| Crystal | System | Theory | Remark | Result |
|---|---|---|---|---|
| hydroxylated α-cristobalite SiO2(101) (single silanols, 4.9 OH/nm²) | C atom (in C13H17Hf; bonded to H, 2 C and Hf; one of 8 alike) of the adsorbed product of the step O-H* + Hf(MeCp)2Me(OMe) → O-Hf(MeCp)2Me* + MeOH, coverage 0.61 per nm² | PBEsol ΔSCF on r2SCAN+rVV10 geometries | not checked against measurements; the product may have lower forms | core-level C 1s binding-energy shift (relative to C bonded to H, 2 C and Hf in gaseous Hf(MeCp)2Me(OMe), a mean over 4 such atoms) 0.21 eV |
| hydroxylated α-Al2O3 (0001) facet with bridge-bonded OH at a surface concentration of 15.3/nm² | C atom (in C4H10AlO4; bonded to 3 H and Al) of the adsorbed product of the step O-AlMe(OiPr)* + O3 → O-AlMe(OCMe2-OOOH)* (earlier: AlMe2(OiPr) monomer binds at O-H and loses Me as CH4), coverage 0.73 per nm² | HSE06 ΔSCF on r2SCAN+rVV10 geometries | not checked against measurements; the product may have lower forms | shift in C 1s binding energy from that of C bonded to 3 H and Al in dimethylaluminum isopropoxide (DMAI) vapor -2.27 eV |
| bare monoclinic HfO2(-111) | C atom (in C4H12HfN2; bonded to 3 H and N; one of 4 alike) of the adsorbed product of the step Hf(NMe2)3* → Hf(NMe2)2* + NMe2* (earlier: Hf(NMe2)4 dissociates at its bond to NMe2), coverage 0.76 per nm² | HSE06 ΔSCF on r2SCAN+rVV10 geometries | not checked against measurements; the product may have lower forms | carbon 1s core-electron binding-energy shift relative to C bonded to 3 H and N in gaseous Hf(NMe2)4, averaged over 8 such atoms -0.62 eV |
| bare β-Si3N4(0001) | C atom (bonded to H and 2 C; C-C 1.38 to 1.42 Å) of intact adsorbed HfCp(NMe2)3, coverage 0.67 per nm² | PBEsol ΔSCF on r2SCAN+rVV10 geometries | not checked against measurements; the surface is metastable, as it has a lower form; partly dissociated, with a bond stretched by over 18%; at best metastable, as a reacted form is lower; less sure, as electrons probably drifted into a level that the hole pulls down | C 1s binding energy shift relative to C bonded to H, 2 C and Hf in gas-phase HfCp(NMe2)3 0.43 eV |